DFT results

PBEsol run on Pb6SSeTe4 (Cm), -1% biaxial strain in the (100) plane finished: volume = 31 Å³ per atom